Simulation summary

formula, space group, system, functional, remark, result
amorphous oxide with a metal composition of In:Ga:Zn = 1:4:1, -, "Ga atom (neighbours O at 1.88, 1.92, 1.93, 1.95 and 1.97 Å; nearest metal Ga at 2.93 Å; 2.12 Å from the defect) at an O vacancy (charge +2; the missing O was bonded to 3 Ga; nearest metals Ga at 1.8 Å, Ga at 2.1 Å, Ga at 2.3 Å, In at 2.8 Å and Ga at 3.3 Å)", r²SCAN, such values missed their lab check; a learned potential made the glass; includes a lasting rearrangement of the glass, quadrupole coupling C_Q of ⁷¹Ga -14.6 MHz; field-gradient asymmetry η 0.74
wurtzite-type Ga0.75Sc0.25N with lanthanum substituted on 12.5% of the cation sites, -, "stress-free, one quasi-random Ga30Sc12La6N48 cell, uniform polarization reversal through the layered hexagonal structure", r²SCAN, not checked against measurements, "switching barrier 238.5 meV per formula unit; energy of the reversed state relative to the start, with the dopants left in place 5.5 meV per formula unit; spontaneous polarization (half the charge switched along c) 108.4 μC/cm²"
gas-phase reaction SnCl4(py) → SnCl4 + pyridine, -, py: pyridine, PBE0-D3(BJ), not checked against measurements, bond dissociation enthalpy at 298 K 64.2 kJ/mol; reaction entropy at 298 K and 1 bar 154 J/(mol K)
amorphous In-Zn oxide (In:Zn = 1:5), -, "12 non-hydroxyl O atoms (those within 4 Å of the defect) at interstitial H (charge -1; as a hydroxyl; nearest metals Zn at 2.3 Å, Zn at 2.3 Å, Zn at 2.6 Å, Zn at 2.7 Å and Zn at 2.9 Å)", r²SCAN, "not checked against measurements; a learned potential made the glass; it may ionize in a larger cell; metals trap two of the electrons, and in HSE06 such forms are almost never as stable as charge +1; without the cell's charged background, about 0.2 eV higher per unit of positive charge", mean initial-state O 1s binding-energy shift (relative to the same atoms without the defect) -0.06 eV
Fd-3m Si with [B_Si] = 1.5×10²¹ cm⁻³ (3.12% of lattice sites), -, "periodic array of neutral dopants, at the undoped r2SCAN lattice, no spin-orbit coupling", HSE06 on r²SCAN geometries, not checked against measurements, "dopant scattering potential for holes (rms matrix element times cell volume, between states 0.82 Å⁻¹ apart and 0.32 eV from the band edge) 5 eV Å³"
amorphous InGaZnO4 with an amorphous SiO2 overlayer (model #2), -, O atom (bonded to 2 Si at 1.59 to 1.62 Å with an angle of 133°; 4.9 Å from the defect's centre; 4.7 Å into the amorphous SiO2 from the interface) at an O vacancy (charge 0; 4.4 Å into the amorphous SiO2 from the interface) in a stack, r²SCAN ΔSCF on HSE06 geometries, atoms' shifts narrowly missed their lab check; one small model of the interface, core-level O 1s binding-energy shift (relative to the same atom without the defect) 0.03 eV
amorphous In-Ga-Zn oxide (In:Ga:Zn = 1:2:1), -, "O atom (bonded to 2 In and 2 Ga; 3.47 Å from the defect) at an O vacancy holding one H (charge -1; as H on metal; the missing O was bonded to 1 In, 2 Ga and 1 Zn; nearest metals Ga at 1.8 Å, In at 2.0 Å, In at 2.2 Å, Zn at 2.5 Å and In at 3.2 Å)", r²SCAN, "not checked against measurements; a learned potential made the glass; the structure isn't a minimum in HSE06; metals trap two of the electrons, and in HSE06 such forms are almost never as stable as charge +1; without the cell's charged background, about 0.2 eV higher per unit of positive charge; with the core hole its sign may differ", initial-state O 1s binding-energy shift (relative to its element's mean in the defect-free film) -0.26 eV; initial-state O 1s binding-energy shift (relative to the same atom without the defect) -0.22 eV
added Ag atom in a-As2Se3, -, "charge -1, Fermi level at mid-gap, mean over cells' lowest sites", r²SCAN, not checked against measurements; a learned potential made the glass; the guest binds to a flaw of the glass in some cells, solution energy (against bulk Ag) -0.08 eV; solution energy (against a free Ag atom) -2.95 eV
"cerium-doped ZrO2 in the polar Pca2_1 phase, Ce on 6.25% of cation sites", -, "(001) film at +3% biaxial strain, one quasi-random Zr30Ce2O64 cell", r²SCAN, not checked against measurements, mean static permittivity (at fixed strain) 32.2; static permittivity normal to the film (at fixed strain) 34.1; mean optical permittivity 5.13; static permittivity along the long axis a (at fixed strain) 23.2; static permittivity along b (at fixed strain) 39.4; static permittivity along the polar axis c (at fixed strain) 34.1
Al2Sc, Fd-3m, Al–Sc vacancy pair, RPBE, the same calculation in r2SCAN missed its lab check on diffusion in compounds, "migration barrier 0.74 eV; activation energy of diffusion, formation plus migration (stoichiometric crystal at 300 °C) 3.79 eV"
gaseous BClBr⁻, -, "singlet, anion of: bromochloroboron", ωB97X-D3(BJ), -, Hirshfeld charge on the B atom -0.33 e; Hirshfeld charge on the Cl atom -0.29 e; Hirshfeld charge on the Br atom -0.38 e
α-cristobalite SiO2(101) with 4.9 single silanols per nm², -, "reaction O-AlMe2* + H → O-AlMe(CH2)* + H2 (hydrogen abstraction by a radical; following O-H* + AlMe3 → O-AlMe2* + CH4; the grafted Al is bonded to one O and one OH of the surface), 1.63 nm² cell", RPBE//r²SCAN+rVV10, not checked against measurements, "adsorption energy before reaction (negative if bound) 0.06 eV; reaction energy (from the separated reactants to the separated products) -0.25 eV; reaction energy (from the separated reactants to the adsorbed products, before desorption) -0.22 eV; desorption energy of the gaseous product -0.03 eV"
adsorbed O atom on amorphous HfO2 (6.7 OH/nm²), -, coverage 0.84 per nm², RPBE-D3//r²SCAN+rVV10, "not checked against measurements; one small patch, and a learned potential made the glass; a bond of the surface opens", adsorption energy (negative if bound) -2.43 eV; adsorption energy (against half a free O2 molecule) 0.47 eV
H-covered Si(111) with one adatom bound to each topmost Si, -, "etch step (*Si)SiHCl2 + HCl(g) → *SiH + SiHCl3(g) (HCl breaking the last Si-Si back bond), 1.15 nm² cell", HSE06-D3(BJ)//r²SCAN+rVV10 with a CCSD(T) cluster correction, r2SCAN+rVV10 missed its lab check on barriers, "activation barrier (from the adsorbed state) 1.87 eV; transition-state energy (relative to the separated reactants) 1.67 eV; reverse barrier (from the adsorbed products) 2.49 eV; overall barrier (largest rise from any state to a later one, desorption included) 1.87 eV"
amorphous oxide with a metal composition of In:Ga:Zn = 2:2:1, -, "Zn atom (bonded to 5 O; 2.47 Å from the defect) at interstitial H (charge -1; as a hydroxyl; nearest metals Zn at 2.5 Å, Ga at 2.5 Å, In at 2.8 Å, Zn at 2.8 Å and In at 3.0 Å)", HSE06 on r²SCAN geometries, "such values missed their lab check; a learned potential made the glass; metals trap two of the electrons, and in HSE06 such forms are almost never as stable as charge +1", quadrupole coupling C_Q of ⁶⁷Zn 11.1 MHz
the gas-phase dissociative ionization e⁻ + AlCl2(OSiMe3) → AlCl(OSiMe3)⁺ (rearranged) + Cl + 2 e⁻, -, -, B2GP-PLYP-D3(BJ)//ωB97X-D3(BJ), not checked against measurements, thermochemical threshold energy at 0 K 11.78 eV
amorphous oxide with a metal composition of In:Ga:Zn = 3:1:2, -, "O atom (bonded to 4 In at 2.02 to 2.39 Å), defect-free, quenched sample 3", r²SCAN, such values missed their lab check; a learned potential made the glass, quadrupole coupling C_Q of ¹⁷O 1.94 MHz; field-gradient asymmetry η 0.54
amorphous TiO2 with 4.1 OH per 100 Å² of surface, -, "reaction O-H* + MoCl5 → O-MoCl4* + HCl, 1.46 nm² cell, gas at 10 Pa", transition-state theory on rev-vdW-DF2//r²SCAN+rVV10, this method missed its lab check on sticking probabilities; includes a surface proton's move; one patch of a glass that a learned potential made; with estimated vibrations, "log10 of the net rate per site in s⁻¹, ignoring competing reactions (150 °C) 4.2; log10 of the net rate per site in s⁻¹, ignoring competing reactions (250 °C) 3.9; log10 of the net rate per site in s⁻¹, ignoring competing reactions (350 °C) 3.2; log10 of the net rate per site in s⁻¹, ignoring competing reactions (450 °C) 2.6"
Sn at the coincidence interface of Cu(111) with Ti-terminated TiN(111), -, "one solute atom per 0.66 nm², matched at 4:3 surface cells, rotated by 30°, TiN strained by -2.4% and -2.4%", r²SCAN, "this method missed its lab check; an idealized interface, with no sites tried inside the TiN; the conductor would break within itself first", Rice-Wang change in the work of separation per solute atom (negative if embrittling) (solute on the Cu fracture surface) -1.15 eV; change in the work of separation per area (solute on the Cu fracture surface) -0.28 J/m²
O at the Σ9 symmetric tilt grain boundary with [1-10] tilt axis and (221) habit plane in fcc Ir, -, one solute atom per 0.89 nm², r²SCAN, this method missed its lab check, segregation energy from a substitutional site in bulk Ir (negative if bound) (most stable site) -0.85 eV
amorphous-phase InGaZnO4, -, "In atom (bonded to 5 O; 2.95 Å from the defect) at an O vacancy holding two H (charge 0; as one H on metal and a hydroxyl; the missing O was bonded to 3 In; nearest metals In at 2.0 Å, In at 2.1 Å, In at 2.3 Å, Zn at 3.0 Å and Zn at 3.2 Å)", HSE06 on r²SCAN geometries, "such values missed their lab check, which had only other elements; a learned potential made the glass; it may ionize in a larger cell; includes a lasting rearrangement of the glass", quadrupole coupling C_Q of ¹¹⁵In -276 MHz
amorphous oxide with a metal composition of In:Ga:Zn = 1:1:4, -, "O atom (bonded to 2 In and 1 Ga; 2.98 Å from the defect) at interstitial H (charge +1; as a hydroxyl; nearest metals Zn at 2.5 Å, Zn at 2.5 Å, In at 2.6 Å, Zn at 2.7 Å and In at 2.7 Å)", r²SCAN, such values missed their lab check; a learned potential made the glass; includes a lasting rearrangement of the glass, quadrupole coupling C_Q of ¹⁷O 4.00 MHz; field-gradient asymmetry η 0.49
pristine C54-TiSi2(001), -, "MoOF4 adsorbed, 1.57 nm² cell", r²SCAN+rVV10, "a lower, reacted state exists; the slab has a lower form", "change in the cell's dipole moment on adsorption (positive if its positive end points outward) -0.38 e Å; change in work function on adsorption 0.41 eV; zero-point correction to the adsorption energy -0.01 eV; harmonic entropy of adsorption (250 °C, 1 bar) -165 J/(mol K)"
dissociation of NbH4 into NbH3 and H in the gas phase, -, -, PBE0-D3(BJ)//ωB97X-D3(BJ), not checked against measurements; a structure keeps a stray imaginary mode, bond dissociation energy at 0 K 2.63 eV